| Formula | Space group | Case | Method | Result |
|---|---|---|---|---|
| WSTe | - | neutral S_W (6-fold site) in a sheet, simulation box of 36 atoms | LAK | ionization potential 4.75 eV |
| Ti5TaSb2 | P-4m2 | neutral Va_Ti (site 2 of 2), simulation box of 32 atoms | HSE06 | average DOS within approximately ±0.4 eV of the Fermi level 0.933 states/eV per atom |
| V5Se4 | I4/m | - | mTASK | average DOS within approximately ±0.4 eV of the Fermi level 0.647 states/eV per atom |
| LaScGa2 | Fm-3m | (110) facet, 12.5 Å slab | r2SCAN | electron work function 3.52 eV |
| Ca2Cu4Zn3Al | P-4m2 | - | r2SCAN | average DOS within approximately ±0.4 eV of the Fermi level 0.429 states/eV per atom |
| BaMgCu | P4/nmm | neutral Mg vacancy, 24-atom cell | HSEsol | average DOS within approximately ±0.4 eV of the Fermi level 0.615 states/eV per atom |
| Ba2Y2AgAuTe6 | Amm2 | - | PBEsol | computed VBM–CBM gap 0.51 eV |
| Ta4Pt5Zn | P4/mmm | - | PET-OMat-S (machine-learned potential) | compression modulus 216 GPa |